First-principles data

Within r2SCAN, Sr3Zn4Al4 [I-43m, no. 217] is found to have a plasma frequency of 4.03 eV, a rms Fermi velocity of 6.25 ×10⁵ m/s and a resistivity times mean free path of 19.5 ×10⁻¹⁶ Ω m².

Within r2SCAN, PtRhO2 [R-3m, no. 166] is found to have a plasma frequency of 4.36 eV, a rms Fermi velocity of 9.71 ×10⁵ m/s, a resistivity times mean free path of 25.1 ×10⁻¹⁶ Ω m², a lowest plasma frequency of 0.12 eV, a highest plasma frequency of 5.35 eV and a resistivity times mean free path along best axis of 16.7 ×10⁻¹⁶ Ω m².

Within r2SCAN, SrLa4Mg5 [P4/mmm] is found to have a plasma frequency of 2.64 eV, a rms Fermi velocity of 3.21 ×10⁵ m/s, a resistivity times mean free path of 26.5 ×10⁻¹⁶ Ω m², a lowest plasma frequency of 2.48 eV, a highest plasma frequency of 2.71 eV and a resistivity times mean free path along best axis of 24.2 ×10⁻¹⁶ Ω m².

Within r2SCAN, Tb2RuB6 [Pbam, no. 55] is found to have a plasma frequency of 1.61 eV, a rms Fermi velocity of 3.54 ×10⁵ m/s, a resistivity times mean free path of 73.1 ×10⁻¹⁶ Ω m², a lowest plasma frequency of 1.19 eV, a highest plasma frequency of 1.80 eV and a resistivity times mean free path along best axis of 60.3 ×10⁻¹⁶ Ω m².

Within r2SCAN, Mn22SiC6 [Fm-3m, no. 225] is found to have a plasma frequency of 1.07 eV, a rms Fermi velocity of 0.77 ×10⁵ m/s and a resistivity times mean free path of 35.7 ×10⁻¹⁶ Ω m².

Mg3MnRh3 [R-3m, no. 166] was studied in r2SCAN, where its plasma frequency equals 4.18 eV, its rms Fermi velocity equals 5.23 ×10⁵ m/s, its resistivity times mean free path equals 15.4 ×10⁻¹⁶ Ω m², its lowest plasma frequency equals 4.05 eV, its highest plasma frequency equals 4.24 eV and its resistivity times mean free path along best axis equals 15.0 ×10⁻¹⁶ Ω m².

ScCu2Si3 [C2/m] was studied in r2SCAN, where its plasma frequency equals 3.66 eV, its rms Fermi velocity equals 5.90 ×10⁵ m/s, its resistivity times mean free path equals 23.5 ×10⁻¹⁶ Ω m², its lowest plasma frequency equals 2.58 eV, its highest plasma frequency equals 4.27 eV and its resistivity times mean free path along best axis equals 18.7 ×10⁻¹⁶ Ω m².

Within r2SCAN+U, Co2Mn3Cr3O16 [Cm] is found to have a plasma frequency of 0.72 eV, a rms Fermi velocity of 0.81 ×10⁵ m/s, a resistivity times mean free path of 86.3 ×10⁻¹⁶ Ω m², a lowest plasma frequency of 0.28 eV, a highest plasma frequency of 0.97 eV and a resistivity times mean free path along best axis of 52.5 ×10⁻¹⁶ Ω m².

GeTeSe [Pmm2, no. 25] was studied in r2SCAN+rVV10, where its plasma frequency equals 2.83 eV, its rms Fermi velocity equals 5.62 ×10⁵ m/s, its resistivity times mean free path equals 36.5 ×10⁻¹⁶ Ω m², its lowest plasma frequency equals 2.33 eV, its highest plasma frequency equals 3.58 eV and its resistivity times mean free path along best axis equals 23.1 ×10⁻¹⁶ Ω m².

Within r2SCAN, MgZr4Co5 [P4/mmm, no. 123] is found to have a plasma frequency of 3.21 eV, a rms Fermi velocity of 3.44 ×10⁵ m/s, a resistivity times mean free path of 19.1 ×10⁻¹⁶ Ω m², a lowest plasma frequency of 2.01 eV, a highest plasma frequency of 3.66 eV and a resistivity times mean free path along best axis of 14.7 ×10⁻¹⁶ Ω m².

Hf3Pd2Si3 [Cmcm] was studied in r2SCAN, where its plasma frequency equals 3.27 eV, its rms Fermi velocity equals 4.43 ×10⁵ m/s, its resistivity times mean free path equals 21.7 ×10⁻¹⁶ Ω m², its lowest plasma frequency equals 2.65 eV, its highest plasma frequency equals 3.96 eV and its resistivity times mean free path along best axis equals 15.7 ×10⁻¹⁶ Ω m².

Within r2SCAN, TaPt3Al2 [P4/mmm, no. 123] is found to have a plasma frequency of 5.68 eV, a rms Fermi velocity of 5.78 ×10⁵ m/s, a resistivity times mean free path of 10.6 ×10⁻¹⁶ Ω m², a lowest plasma frequency of 5.61 eV, a highest plasma frequency of 5.80 eV and a resistivity times mean free path along best axis of 10.2 ×10⁻¹⁶ Ω m².

Zr3Au4Zn2 [C2/m] was studied in r2SCAN, where its plasma frequency equals 3.78 eV, its rms Fermi velocity equals 5.37 ×10⁵ m/s, its resistivity times mean free path equals 20.2 ×10⁻¹⁶ Ω m², its lowest plasma frequency equals 3.22 eV, its highest plasma frequency equals 4.53 eV and its resistivity times mean free path along best axis equals 14.2 ×10⁻¹⁶ Ω m².

Sc9Ni5Ge8 [Immm] was studied in r2SCAN, where its plasma frequency equals 2.34 eV, its rms Fermi velocity equals 2.77 ×10⁵ m/s, its resistivity times mean free path equals 26.5 ×10⁻¹⁶ Ω m², its lowest plasma frequency equals 1.41 eV, its highest plasma frequency equals 3.30 eV and its resistivity times mean free path along best axis equals 14.2 ×10⁻¹⁶ Ω m².

Within r2SCAN, BaNiAl4 [Cmcm, no. 63] is found to have a plasma frequency of 4.30 eV, a rms Fermi velocity of 6.32 ×10⁵ m/s, a resistivity times mean free path of 18.0 ×10⁻¹⁶ Ω m², a lowest plasma frequency of 2.86 eV, a highest plasma frequency of 5.62 eV and a resistivity times mean free path along best axis of 10.8 ×10⁻¹⁶ Ω m².

Ba2Ag7Zn2 [C2/m, no. 12] was studied in r2SCAN, where its plasma frequency equals 3.97 eV, its rms Fermi velocity equals 5.81 ×10⁵ m/s, its resistivity times mean free path equals 19.7 ×10⁻¹⁶ Ω m², its lowest plasma frequency equals 2.18 eV, its highest plasma frequency equals 5.05 eV and its resistivity times mean free path along best axis equals 12.9 ×10⁻¹⁶ Ω m².